Simulation summary

According to DFT (r2SCAN), trigonal Y2PdGa6 (P-3m1, No. 164) has a computed band gap of 0.00 eV. At the hybrid DFT (HSE06) level, orthorhombic ordered CsBr0.25Cl0.75 (Cmmm, No. 65) shows a computed band gap of 5.88 eV. At the hybrid DFT (HSE06) level, monoclinic CaLaCrVO6 (Pc, No. 7) shows a computed band gap of 2.76 eV. According to hybrid DFT (HSE06), K2GaAlF6 (R-3) has a computed band gap of 5.61 eV. According to hybrid DFT (HSE06), monoclinic In2HfI4Br2 (C2/m, No. 12) has a computed band gap of 2.69 eV. According to hybrid DFT (HSE06), monoclinic AgCrHfS4 (P2/m, No. 10) has a computed band gap of 1.68 eV. According to r²SCAN+rVV10, rhombohedral Na3Tl3CaI8 (R-3m, No. 166) has a computed band gap of 2.97 eV. According to r²SCAN+rVV10, tetragonal In2Sn2Bi (I4/mmm, No. 139) has a computed band gap of 0.00 eV. At the r²SCAN+rVV10 level, trigonal KSrSmBr6 (P-31c, No. 163) (remark: 4f levels left out) shows a computed band gap of 4.76 eV. At the hybrid DFT (HSE06) level, VPtGe (P21/m) shows a computed band gap of 0.00 eV. At the hybrid DFT (HSE06) level, tetragonal Ba3BeON2 (P4/mmm, No. 123) shows a computed band gap of 1.47 eV. At the DFT (r2SCAN) level, AgNpO2(SeO3) (P21/c) shows a computed band gap of 1.64 eV. According to hybrid DFT (HSE06), orthorhombic C4H9Br2NO2 (P212121, No. 19) has a computed band gap of 5.65 eV. At the GW (G0W0@r²SCAN) level, monoclinic sodium yttrium oxide (NaYO2) (C2/c, No. 15) shows a computed band gap of 6.82 eV. At the DFT (r2SCAN) level, monoclinic Ba3Au8Sn3 (C2/m, No. 12) shows a computed band gap of 0.00 eV. According to DFT (r2SCAN), Y3In4 (Immm) has a computed band gap of 0.00 eV.